[BEEF-vdW on rev-vdW-DF2 geometries] clean Ru(0001), ordered monolayer of C6H6O (R-OH → RO* + ½ H2, R = phenyl), molecular coverage 3.17 nm⁻², 1 per periodic cell (remark: not checked against measurements; a ring has leant over, and binds through its carbons): per-molecule reaction energy ΔE_r (from the uncoated surface and gaseous reactant, ΔE_r < 0 favorable) = -0.42 eV
[rev-vdW-DF2] bare WC(0001), ending in W, ordered monolayer of the carboxylic acid C11H5F17O2 (R-COOH → RCOO* + ½ H2, R = 1H,1H,2H,2H-perfluorodecyl), molecular coverage 2.73 nm⁻², 1 per periodic cell (remark: not checked against measurements; a carboxylate has bent over, and binds through its carbon too): per-molecule reaction energy ΔE_r (from the uncoated surface and gaseous reactant, ΔE_r < 0 favorable) = -2.47 eV, energy change per unit area on reaction of the gas with the uncoated surface (negative if energy is released) = -6.7 eV/nm²
[rev-vdW-DF2] clean Cu(110), ordered monolayer of the amine C6H7N (R-NH2 → RNH2*, R = phenyl), molecular coverage 3.72 nm⁻², 1 per periodic cell (remark: not checked against measurements; a thicker slab binds a little more weakly): per-molecule reaction energy ΔE_r (from the uncoated surface and gaseous reactant, ΔE_r < 0 favorable) = -1.04 eV, energy change per unit area on reaction of the gas with the uncoated surface (negative if energy is released) = -3.9 eV/nm²
[BEEF-vdW on rev-vdW-DF2 geometries] adsorbate-free GaN(101̄0), ordered monolayer of the thiol C6H5F9S (R-SH → RS* + H*, R = 1H,1H,2H,2H-perfluorohexyl, H* on a surface anion), molecular coverage 3.04 nm⁻², 1 per periodic cell (remark: not checked against measurements): per-molecule reaction energy ΔE_r (from the uncoated surface and gaseous reactant, ΔE_r < 0 favorable) = -3.05 eV
[rev-vdW-DF2] clean Ag(111), ordered monolayer of the amine C10H6F17N (R-NH2 → RNH2*, R = 1H,1H,2H,2H-perfluorodecyl), molecular coverage 3.47 nm⁻², 1 per periodic cell (remark: not checked against measurements): per-molecule reaction energy ΔE_r (from the uncoated surface and gaseous reactant, ΔE_r < 0 favorable) = -1.20 eV, energy change per unit area on reaction of the gas with the uncoated surface (negative if energy is released) = -4.2 eV/nm², work function of the bare surface = 4.76 eV
[BEEF-vdW on rev-vdW-DF2 geometries] bare tetragonal W₂N(001), of the β-Mo₂N type, ordered monolayer of the amine C12H27N (R-NH2 → RNH2*, R = dodecyl), molecular coverage 5.46 nm⁻², 1 per periodic cell (remark: not checked against measurements; the uncoated surface has a lower, rebuilt form): per-molecule reaction energy ΔE_r (from the uncoated surface and gaseous reactant, ΔE_r < 0 favorable) = -1.51 eV
[optB88-vdW on rev-vdW-DF2 geometries] bare Rh(111), ordered monolayer of the carboxylic acid C7HF5O2 (R-COOH → RCOO* + ½ H2, R = pentafluorophenyl), 2.68 molecules per nm², 1 per cell (remark: not checked against measurements): per-molecule reaction energy ΔE_r (from the uncoated surface and gaseous reactant, ΔE_r < 0 favorable) = -1.41 eV
[optB88-vdW on rev-vdW-DF2 geometries] bare hexagonal La2O3(0001), ordered monolayer of the thiol C4H10S (R-SH → RS* + H*, R = butyl, H* on a surface anion), 2.99 molecules per nm², 2 per cell (remark: not checked against measurements; includes a rearrangement of the surface): per-molecule reaction energy ΔE_r (from the uncoated surface and gaseous reactant, ΔE_r < 0 favorable) = -1.52 eV
[optB88-vdW on rev-vdW-DF2 geometries] clean Ir(111), ordered monolayer of the thiol C11H24S (R-SH → RS* + ½ H2, R = undecyl), molecular coverage 4.49 nm⁻², 2 per periodic cell (remark: not checked against measurements; a thicker slab probably binds a little more strongly): per-molecule reaction energy ΔE_r (from the uncoated surface and gaseous reactant, ΔE_r < 0 favorable) = -2.87 eV
[rev-vdW-DF2] bare tetragonal SrTiO3(001), SrO-ended, ordered monolayer of the phosphonic acid C18H39O3P (R-PO(OH)2 → RPO3H* + H*, R = octadecyl, H* on a surface anion), molecular coverage 2.2 nm⁻², 2 per periodic cell (remark: not checked against measurements; protons moved, so the layer isn't quite the equation's product; includes a rearrangement of the surface): per-molecule reaction energy ΔE_r (from the uncoated surface and gaseous reactant, ΔE_r < 0 favorable) = -4.64 eV, energy change per unit area on reaction of the gas with the uncoated surface (negative if energy is released) = -10.2 eV/nm²
[BEEF-vdW on rev-vdW-DF2 geometries] clean Ni(111), ordered monolayer of the sulfonic acid C6H6O3S (R-SO3H → RSO3* + ½ H2, R = phenyl), molecular coverage 3.21 nm⁻², 1 per periodic cell (remark: not checked against measurements): per-molecule reaction energy ΔE_r (from the uncoated surface and gaseous reactant, ΔE_r < 0 favorable) = -0.98 eV, work function of the bare surface = 5.28 eV
[rev-vdW-DF2] clean Pd(111), ordered monolayer of the thiol C12H26S (R-SH → RS* + ½ H2, R = dodecyl), molecular coverage 4.36 nm⁻², 2 per periodic cell (remark: not checked against measurements; r2SCAN+rVV10's magnetism here may be an artefact): per-molecule reaction energy ΔE_r (from the uncoated surface and gaseous reactant, ΔE_r < 0 favorable) = -2.55 eV, energy change per unit area on reaction of the gas with the uncoated surface (negative if energy is released) = -11.1 eV/nm², work function of the bare surface = 5.56 eV
[rev-vdW-DF2] adsorbate-free TiN(100), ordered monolayer of the thiol C6HF5S (R-SH → RS* + ½ H2, R = pentafluorophenyl), molecular coverage 2.8 nm⁻², 1 per periodic cell (remark: not checked against measurements): per-molecule reaction energy ΔE_r (from the uncoated surface and gaseous reactant, ΔE_r < 0 favorable) = -1.72 eV, energy change per unit area on reaction of the gas with the uncoated surface (negative if energy is released) = -4.8 eV/nm², work function of the bare surface = 3.19 eV
[BEEF-vdW on rev-vdW-DF2 geometries] adsorbate-free MgO(100), ordered monolayer of the thiol C4H10S (R-SH → RS* + H*, R = butyl, H* on a surface anion), molecular coverage 3.79 nm⁻², 1 per periodic cell (remark: not checked against measurements; protons moved, so the layer isn't quite the equation's product): per-molecule reaction energy ΔE_r (from the uncoated surface and gaseous reactant, ΔE_r < 0 favorable) = -0.56 eV
[r2SCAN+rVV10 on rev-vdW-DF2 geometries] bare Co(0001), ordered monolayer of the carboxylic acid C12H25NO2 (R-COOH → RCOO* + ½ H2, R = 11-aminoundecyl), 4.76 molecules per nm², 1 per cell (remark: not checked against measurements): per-molecule reaction energy ΔE_r (from the uncoated surface and gaseous reactant, ΔE_r < 0 favorable) = -2.10 eV, work function of the bare surface = 5.12 eV
[r2SCAN+rVV10 on rev-vdW-DF2 geometries] bare Mo(110), ordered monolayer of the phosphonic acid C6H2F5O3P (R-PO(OH)2 → RPO3H* + ½ H2, R = pentafluorophenyl), 3.58 molecules per nm², 2 per cell (remark: not checked against measurements): per-molecule reaction energy ΔE_r (from the uncoated surface and gaseous reactant, ΔE_r < 0 favorable) = -3.31 eV, work function of the bare surface = 4.75 eV
[rev-vdW-DF2] clean rutile TiO₂(110) slab, ordered monolayer of the sulfonic acid C6H6O3S (R-SO3H → RSO3* + H*, R = phenyl, H* on a surface anion), molecular coverage 2.61 nm⁻², 1 per periodic cell (remark: not checked against measurements; sensitive to the slab's thickness): per-molecule reaction energy ΔE_r (from the uncoated surface and gaseous reactant, ΔE_r < 0 favorable) = -2.44 eV, energy change per unit area on reaction of the gas with the uncoated surface (negative if energy is released) = -6.4 eV/nm²
[rev-vdW-DF2] clean Pt(111), ordered monolayer of the alkyne C12H5F17 (R-C≡CH → RCC* + ½ H2, R = 1H,1H,2H,2H-perfluorodecyl), molecular coverage 3 nm⁻², 1 per periodic cell (remark: not checked against measurements): per-molecule reaction energy ΔE_r (from the uncoated surface and gaseous reactant, ΔE_r < 0 favorable) = -2.10 eV, energy change per unit area on reaction of the gas with the uncoated surface (negative if energy is released) = -6.3 eV/nm², work function of the bare surface = 5.98 eV
[r2SCAN+rVV10 on rev-vdW-DF2 geometries] bare AlN(10-10), ordered monolayer of the carboxylic acid C12H24O3 (R-COOH → RCOO* + H*, R = 11-hydroxyundecyl, H* on a surface anion), 3.24 molecules per nm², 1 per cell (remark: not checked against measurements): per-molecule reaction energy ΔE_r (from the uncoated surface and gaseous reactant, ΔE_r < 0 favorable) = -5.72 eV
[rev-vdW-DF2] β-Si₃N₄(0001) with OH at 6.0 × 10¹⁴ cm⁻² and NH at 6.0 × 10¹⁴ cm⁻², ordered monolayer of the aminosilane C11H19NSi (O-H* + R-SiMe2(NMe2) → O-SiMe2R* + HNMe2, R = benzyl), molecular coverage 2 nm⁻², 1 per periodic cell (remark: not checked against measurements; the uncoated surface has a lower, rebuilt form): per-molecule reaction energy ΔE_r (from the uncoated surface and gaseous reactant, ΔE_r < 0 favorable) = -1.13 eV, energy change per unit area on reaction of the gas with the uncoated surface (negative if energy is released) = -2.3 eV/nm²
[optB88-vdW on rev-vdW-DF2 geometries] bare Ti(0001), ordered monolayer of the thiol C10H5F17S (R-SH → RS* + ½ H2, R = 1H,1H,2H,2H-perfluorodecyl), 2.69 molecules per nm², 1 per cell (remark: not checked against measurements; r2SCAN+rVV10's magnetism here may be an artefact; without spin, though the layer may be magnetic): per-molecule reaction energy ΔE_r (from the uncoated surface and gaseous reactant, ΔE_r < 0 favorable) = -4.07 eV
[BEEF-vdW on rev-vdW-DF2 geometries] adsorbate-free NiAl(110), ordered monolayer of the amine C4H11N (R-NH2 → RNH2*, R = butyl), molecular coverage 4.33 nm⁻², 1 per periodic cell (remark: not checked against measurements): per-molecule reaction energy ΔE_r (from the uncoated surface and gaseous reactant, ΔE_r < 0 favorable) = -0.71 eV, work function of the bare surface = 4.93 eV
[BEEF-vdW on rev-vdW-DF2 geometries] clean rutile SnO₂(110) slab, ordered monolayer of the thiol C11H25NS (R-SH → RS* + H*, R = 11-aminoundecyl, H* on a surface anion), molecular coverage 3.11 nm⁻², 2 per periodic cell (remark: not checked against measurements; sensitive to the slab's thickness): per-molecule reaction energy ΔE_r (from the uncoated surface and gaseous reactant, ΔE_r < 0 favorable) = -2.23 eV
[optB88-vdW on rev-vdW-DF2 geometries] hydroxylated m-ZrO₂(1̄11), 4.5 bridging OH groups per nm², ordered monolayer of the aminosilane C8H21NSi (O-H* + R-SiMe2(NMe2) → O-SiMe2R* + HNMe2, R = butyl), molecular coverage 2.25 nm⁻², 1 per periodic cell (remark: not checked against measurements; includes a rearrangement of the surface): per-molecule reaction energy ΔE_r (from the uncoated surface and gaseous reactant, ΔE_r < 0 favorable) = -1.38 eV